First-principles data

C16H6O10Ti2 (space group No. 98) was studied in r2SCAN+rVV10, where its number of electrons in occupied 3d states per Ti atom equals 1.9, its occupied Ti 3d band centre relative to the VBM equals -3.47 eV, its number of electrons in occupied 1s states per H atom equals 0.7, its occupied H 1s band centre relative to the VBM equals -5.39 eV, its number of electrons in occupied 2p states per C atom equals 2.5 and its occupied C 2p band centre relative to the VBM equals -4.71 eV. NbGa5La3O14 (space group No. 5) was studied in DFT (r2SCAN), where its number of electrons in occupied 4p states per Ga atom equals 0.7, its occupied Ga 4p band centre relative to the VBM equals -6.34 eV, its number of electrons in occupied 4d states per Nb atom equals 2.7, its occupied Nb 4d band centre relative to the VBM equals -4.97 eV, its number of electrons in occupied 2p states per O atom equals 4.9 and its occupied O 2p band centre relative to the VBM equals -5.20 eV. Within r2SCAN+U, Cr3MgO9 (space group No. 9) is found to have a number of electrons in occupied 3d states per Cr atom of 3.9, an occupied Cr 3d band centre relative to the VBM of -4.84 eV, a number of electrons in occupied 2p states per O atom of 4.7 and an occupied O 2p band centre relative to the VBM of -3.78 eV. Within DFT (r2SCAN), Sr2AuAl6Si4 (space group R-3m) is found to have a number of electrons in occupied 5d states per Au atom of 9.5, an Au 5d-band center vs. EF (occupied states) of -6.40 eV, a number of electrons in occupied 3p states per Al atom of 2.1, an Al 3p-band center vs. EF (occupied states) of -4.16 eV, a number of electrons in occupied 3p states per Si atom of 3.5 and a Si 3p-band center vs. EF (occupied states) of -2.58 eV. TaHgRbBr6 (space group No. 163) was studied in r2SCAN+rVV10, where its number of electrons in occupied 4p states per Rb atom equals 6.0, its occupied Rb 4p band centre relative to the VBM equals -10.90 eV, its number of electrons in occupied 5d states per Hg atom equals 10, its occupied Hg 5d band centre relative to the VBM equals -4.59 eV, its number of electrons in occupied 5d states per Ta atom equals 3.4 and its number of electrons in occupied 4p states per Br atom equals 5.3. Within DFT (r2SCAN), GaMgLaGe2 (space group No. 156) is found to have a number of electrons in occupied 4p states per Ga atom of 2.0, a Ga 4p-band center vs. EF (occupied states) of -3.93 eV, a number of electrons in occupied 4s states per Ge atom of 1.4, a Ge 4s-band center vs. EF (occupied states) of -8.57 eV, a number of electrons in occupied 4p states per Ge atom of 3.3 and a Ge 4p-band center vs. EF (occupied states) of -2.38 eV. Within DFT (r2SCAN), ScMn2Tl3Se6 (space group No. 12) is found to have a number of electrons in occupied 6s states per Tl atom of 1.8, a Tl 6s-band center vs. EF (occupied states) of -4.94 eV, a number of electrons in occupied 6p states per Tl atom of 1.0, a number of electrons in occupied 3d states per Mn atom of 5.3, a Mn 3d-band center vs. EF (occupied states) of -3.33 eV and a number of electrons in occupied 3d states per Sc atom of 1.6. Al2NiLa (space group No. 63) was studied in DFT (r2SCAN), where its number of electrons in occupied 5d states per La atom equals 2.3, its La 5d-band center vs. EF (occupied states) equals -1.93 eV, its number of electrons in occupied 4f states per La atom equals 0.2, its La 4f-band center vs. EF (occupied states) equals -1.43 eV, its number of electrons in occupied 3d states per Ni atom equals 8.9 and its Ni 3d-band center vs. EF (occupied states) equals -2.08 eV. Al5Cu2Y (space group No. 71) was studied in DFT (r2SCAN), where its number of electrons in occupied 4d states per Y atom equals 2.1, its Y 4d-band center vs. EF (occupied states) equals -2.56 eV, its number of electrons in occupied 3d states per Cu atom equals 9.7, its Cu 3d-band center vs. EF (occupied states) equals -4.45 eV, its number of electrons in occupied 3p states per Al atom equals 2.3 and its Al 3p-band center vs. EF (occupied states) equals -4.03 eV. Within DFT (r2SCAN), Sc6O5N (space group C2/m) is found to have a number of electrons in occupied 3d states per Sc atom of 1.7, a Sc 3d-band center vs. EF (occupied states) of -4.08 eV, a number of electrons in occupied 2p states per O atom of 5.0, an O 2p-band center vs. EF (occupied states) of -7.24 eV, a number of electrons in occupied 2p states per N atom of 4.2 and a N 2p-band center vs. EF (occupied states) of -5.19 eV. Within DFT (r2SCAN), PtMgAsO6 (space group No. 163) is found to have a number of electrons in occupied 2p states per O atom of 4.9 and an O 2p-band center vs. EF (occupied states) of -3.55 eV. Ga7IrBa2 (space group No. 115) was studied in DFT (r2SCAN), where its number of electrons in occupied 4p states per Ga atom equals 2.3 and its Ga 4p-band center vs. EF (occupied states) equals -3.28 eV.